{"formula": "4H-silicon carbide", "sg": "P63mc", "case": "Mg at the Si position paired with vanadium at the Si position, 4H polytype, 0 charge state, spin-1/2, Si_h and Si_k sites, roughly C1 symmetry", "xc": "HSE", "combined contribution of all carbon atoms to the net spin magnetisation [electrons]": 0.93, "combined contribution of all magnesium atoms to the net spin magnetisation [electrons]": 0.05, "combined contribution of all silicon atoms to the net spin magnetisation [electrons]": 0.02, "combined contribution of all vanadium atoms to the net spin magnetisation [electrons]": 0.00}
{"formula": "monoclinic hafnia", "sg": "P21/c", "case": "(C_O–Ta_Hf) defect complex, q = 0, S = 1/2, 4-fold coordinated O site with a mean Hf–O distance of 2.20 Å, approximate C1 symmetry", "xc": "DD-PBE0 on HSE06 geometries", "remark": "this charge is never the stable one", "combined contribution of all carbon atoms to the net spin magnetisation [electrons]": 0.69, "combined contribution of all hafnium atoms to the net spin magnetisation [electrons]": 0.11, "combined contribution of all oxygen atoms to the net spin magnetisation [electrons]": 0.21, "combined contribution of all tantalum atoms to the net spin magnetisation [electrons]": -0.01}
{"formula": "cubic carbon", "sg": "Fd-3m", "case": "(Mg_C–H_i) defect complex, defect charge +1, total spin 1, approximate point group C3v", "xc": "r2SCAN on HSE06 geometries", "combined contribution of all carbon atoms to the net spin magnetisation [electrons]": 1.87, "combined contribution of all hydrogen atoms to the net spin magnetisation [electrons]": 0.04, "combined contribution of all magnesium atoms to the net spin magnetisation [electrons]": 0.10}